Ir [Fm-3m], randomly placed Pt atoms on Ir sites, 25.0 per 100 lattice sites, atoms at rest, averaged over directions by PBEsol + Kubo-Greenwood (remark: spin-orbit coupling, which is left out, would probably raise it) → electrical resistivity in the T → 0 limit 12.9 μΩ cm, ρ_res/c (c = defect concentration) 0.52 μΩ cm per % of sites
NH₂- and NH-terminated a-Si₃N₄ (rearranged structure), one impact of a neutral 25 eV Ne atom, normal incidence, impact parameters 1.12 Å to N (4.2 Å deep) and 0.41 Å to Si (5.2 Å deep), slab at 0 K, depth measured from the topmost host atom, positive inward by r2SCAN molecular dynamics (remark: one trajectory, not a mean; a learned potential made the glass) → distance from the impinging particle to its closest neighbor after 0.8 fs of simulation time 2.84 angstrom, distance from the impinging particle to its closest neighbor after 5 fs of simulation time 2.46 angstrom, distance from the impinging particle to its closest neighbor after 9.3 fs of simulation time 2.21 angstrom, distance from the impinging particle to its closest neighbor after 13.5 fs of simulation time 2.14 angstrom, distance from the impinging particle to its closest neighbor after 17.7 fs of simulation time 2.28 angstrom, distance from the impinging particle to its closest neighbor after 21.9 fs of simulation time 2.13 angstrom
α-cristobalite SiO2(101) with 4.9 single silanols per nm², band of the antisymmetric Ru-C stretch of C bonded to O and Ru (one mode per cell) at the reacting site after the step O-H* + RuCpEt(CO)2 → O-Ru(C5H5)(CO)2* + C2H6, 1.6 nm² cell by r2SCAN+rVV10 (remark: the product may have lower forms) → mean bond length ⟨r⟩ of the stretching bonds 1.863 angstrom, longitudinal interatomic force constant (Cartesian IFC) of the bond 12.4 eV/Å², weight of the assigned motion in the band 65 %
zinc-blende GaAs [F-43m], Cu on Ga's site next to Ga on As's site, in its lowest form at each charge by DFT (r2SCAN) → lowest of the three principal elastic dipole components, charge -2, Fermi level pinned to the VBM (positive = lattice dilation) -9.1 eV, middle of the three eigenvalues of the elastic dipole P, charge state q = -2, Fermi level pinned at the VBM, P > 0 for expansion 4.1 eV, highest elastic dipole principal value for the defect with charge -2, Fermi level at the top of the valence band (expansion positive) 4.1 eV
cubic Y₂O₃, Mn incorporated on the Y sublattice, Y site type: 6 × O at mean 2.28 Å, spin polarization 3 μB at q = +1 and 4 μB at q = 0 by DD-r2SCAN (remark: the carrier changes its orbital on the way; from an extrapolated curve; such barriers missed their lab check, and real ones can be far lower) → electron capture barrier Eb (classical, CCD, initial charge state q = +1) 1.70 eV
freestanding (011)-oriented ZrO₂ thin film 10 cation layers thick, cut from the ferroelectric orthorhombic Pca2_1 phase, without surface passivation, polar axis along [001] by r2SCAN+rVV10 (remark: not checked against measurements; it may have no barrier to the lower form; only metastable; the k-mesh can miss a band edge) → ionization potential of the positively poled surface 4.33 eV, ionisation energy at the polarisation's negative face 6.26 eV, electron affinity of the positive polar surface 1.78 eV, Eea (negatively polarised face) 3.71 eV, calculated band gap (counting any surface states) 2.54 eV
3C-SiC [F-43m, No. 216], C vacancy, μ_tot(q = +1) = 1 μB, μ_tot(q = 0) = 0 μB by hybrid DFT (HSE06) (remark: such barriers missed their lab check, and real ones can be far lower) → electron capture barrier Eb (classical, CCD, initial charge state q = +1) 0.02 eV, Marcus barrier for electron capture in charge state +1 0.03 eV, ΔEb for hole capture, q = 0 (classical, from potential energy curves along the configuration coordinate) 0.59 eV, Eb (Marcus), hole capture, q = 0 0.50 eV
F-decorated V_O near the interface of Al-doped HfO₂/SiO₂ on Si(001), 0.5 Å into the amorphous SiO2 from interface 2, the first interface of SiO2 with HfO2 by hybrid DFT (HSE06) (remark: one site in one model; includes a wider rearrangement of the stack; not checked against measurements) → binding energy with respect to atomic F (positive = exothermic binding), q = +1 → +1 6.91 eV, binding energy relative to an isolated F atom with the Fermi level at the Si valence band maximum (positive = bound) 5.47 eV
fluorinated alpha-Al₂O₃(0001), 15.3 F/nm², reaction Al(SCH3)3* → Al vacancy + Al(SCH3)3(g) at a top Al atom (originally bonded to 3 O and 3 F), 1.37 nm² surface cell by rev-vdW-DF2//r2SCAN+rVV10 (remark: not checked against measurements) → energy cost of releasing the etch product from the surface into the gas phase 1.12 eV
the reaction Cu(hfac)(vtms)* → Cu(CF3C(O)CC(CF3)O)(vtms)* + H* on Al-terminated θ-CuAl2(001) precovered with 1.6 hfac per nm², 1.83 nm² cell, hfac: hexafluoroacetylacetonate, vtms: vinyltrimethylsilane, SiC5H12 by harmonic transition-state theory on r2SCAN+rVV10//rev-vdW-DF2 (remark: the same calculation in rev-vdW-DF2 missed its lab check on clean surfaces' barriers; the surface itself rearranges; the layer rearranges into a higher form than its reference, and a lower one may exist; may be too fast, as any rise to the separated fragments isn't counted) → log10 of the forward rate constant in s⁻¹ at 200 °C -10.6, log10 of the forward rate constant in s⁻¹ at 300 °C -6.5, log10 of the forward rate constant in s⁻¹ at 400 °C -3.6, decadic logarithm of the reactive sticking coefficient at 300 °C in the absence of blocking by the layer -1.7
supported Mn_3 cluster on Mo(110) with a half-monolayer (2×1) adlayer of O in 3-fold hollows, lowest-energy structure found, surface reactions included by r2SCAN+rVV10 (remark: this method missed its lab check; it reacts with the surface, and a lower structure may well be missing) → average adatom–adatom binding energy per atom of the cluster, isolated-adatom reference (positive = attractive) 0.55 eV, average energy per atom needed to remove all atoms of the cluster from the surface to vacuum as free atoms 3.28 eV
bare W(110) surface, Ru atom (bonded to 4 C, and to 4 W of the surface) of intact adsorbed (benzene)(1,3-cyclohexadiene)ruthenium, θ = 0.88 nm⁻² by r2SCAN ΔSCF on r2SCAN+rVV10 geometries (remark: not checked against measurements; partly dissociated, with a bond stretched by over 18%; less sure for a transition metal in a compound) → core-level Ru 3d5/2 binding-energy shift (relative to Ru bonded to 10 C in gaseous Ru(C6H6)(chd), after adding the adsorbate-free surface's work function) -0.89 eV, initial-state part of the Ru 3d5/2 shift (relative to Ru bonded to 10 C in gaseous Ru(C6H6)(chd), after adding the adsorbate-free surface's work function) 1.62 eV, final-state (screening) part of the Ru 3d5/2 shift (relative to Ru bonded to 10 C in gaseous Ru(C6H6)(chd), after adding the adsorbate-free surface's work function) -2.51 eV
Ga vacancy near the Al₂O₃/As-terminated In₀.₅Ga₀.₅As(001) interface, 8.3 Å into the In0.5Ga0.5As from interface 1, the upper As-terminated (001) face of In0.5Ga0.5As against Al2O3, at a site bonded to 4 As, Fermi level at the VBM of In0.5Ga0.5As, against α-Ga by hybrid DFT (HSE06) (remark: one site in one model; not converged with the cell's size; a hybrid's energy for a metal is a doubtful reference; not checked against measurements) → defect formation energy E_f for q = -2 4.32 eV
Si, N at a substitutional site paired with a C interstitial, μ_tot(q = 0) = 1 μB, μ_tot(q = -1) = 0 μB by HSE06 + one-dimensional multiphonon theory (remark: such values missed their lab check badly, and real capture can be far faster) → direct non-radiative multiphonon capture cross-section for electrons at 300 K, defect initially in charge state 0 3.5e-14 cm², direct non-radiative multiphonon capture cross-section for electrons at 150 K, defect initially in charge state 0 6.2e-14 cm², direct non-radiative multiphonon capture cross-section for electrons at 450 K, defect initially in charge state 0 2.4e-14 cm², direct multiphonon electron capture coefficient at 300 K for the defect in charge state 0 7.3e-07 cm³/s, thermal activation energy of σn near 300 K, electron capture at q = 0 -0.02 eV
cubic CaF₂ [Fm-3m, No. 225], Cu diffusing interstitially, path: the lowest for long-range travel, charge +2 by DFT-PBEsol (remark: a rival form or path lies close; the supercell may bias an open shell's anisotropy; not checked against measurements) → minimum ∂Em/∂ε_biax over orientations, (001) plane, tensile strain positive -123 meV/%, dE_m/dε for in-plane biaxial strain, (001) plane (ε > 0 in tension, max. over orientations) -24 meV/%, minimum strain derivative of the migration barrier over orientations, uniaxial stress along [110] (tensile strain positive) -55 meV/%, maximum strain derivative of the migration barrier over orientations, uniaxial stress along [110] (tensile strain positive) 27 meV/%
the reaction Ru(acac)3* → Ru(acac)2* + acac* on Al-terminated RuAl(100) precovered with 4.3 C2H5 per nm², 1.61 nm² cell, acac: acetylacetonate by rev-vdW-DF2 (remark: this method missed its lab check on clean surfaces' barriers; a lower path may have been missed; only an estimate, as no saddle converged) → barrier height from the adsorbed reactant to the transition state 1.85 eV, transition-state energy relative to the gas-phase reactant 1.06 eV